Crystal; Space group; Functional; Splitting of the top two valence bands [eV]
K₂CeS₃; C2/m; r2SCAN+rVV10; 0.00